First-principles data

| Formula | Symmetry | Case | Theory | Remark | Defect formation energy [eV] |
|---|---|---|---|---|---|
| AlB2P2As | Cmc2_1 | neutral As-site vacancy, 72-atom host supercell, chemical potentials taken from the elemental phases | r2SCAN+D3(BJ) | doubtful: it includes the strain energy of another functional's geometry | 3.50 |
| ZrSnS2Te2 | P-3m1 | neutral S vacancy, 24-atom cell, from the pure elements | r2SCAN+D3(BJ) | - | 4.03 |
| Ir4TiLa2P3 | P-4m2 | neutral La on the Ir site (site 3 of 3), 30-atom host supercell, chemical potentials taken from the elemental phases | r2SCAN | - | 5.37 |
| Cr2CaB6 | Immm | neutral B-site vacancy (site 1 of 2), 27-atom host supercell, chemical potentials taken from the elemental phases | r2SCAN+rVV10 | - | 1.77 |
| Nb5C2 | P-1 | neutral Nb vacancy (site 2 of 3), 28-atom cell, C-rich | HSE06 | doubtful: it includes the strain energy of another functional's geometry | 3.69 |
| ScSr2SbO6 | C2/m | neutral O-site vacancy (5-fold site), 30-atom host supercell, chemical potentials taken from the elemental phases | SCAN+rVV10 | doubtful: it includes the strain energy of another functional's geometry | 4.81 |
| GeSi7C7Sn | Cm | neutral Si on the C site (site 2 of 7), 48-atom host supercell, chemical potentials taken from the elemental phases | rMS-RPBEl | doubtful: it includes the strain energy of another functional's geometry | 3.01 |
| AgPd14Mn | P4/mmm | neutral Ag on the Pd site (site 2 of 5), 32-atom host supercell, chemical potentials taken from the elemental phases | r2SCAN+rVV10 | doubtful: it includes the strain energy of another functional's geometry | -0.22 |
| WTiMo2Te8 | P-6m2 | neutral W-on-Mo antisite, 48-atom cell, from the pure elements | r2SCAN+rVV10 | - | 0.66 |
| IrZnGa4 | I4/mcm | neutral Zn vacancy, 24-atom cell, from the pure elements | r2SCAN | - | 0.88 |
| RhZrAs | P31m | neutral As-site vacancy (next to 3 Rh and 6 Zr), 27-atom host supercell, chemical potentials taken from the elemental phases | r2SCAN | - | 3.99 |
| HgCd2MgTe4 | Pm | neutral Te-site vacancy (next to 3 Cd and 1 Mg), 32-atom host supercell, chemical potentials taken from the elemental phases | PBEsol | - | 2.75 |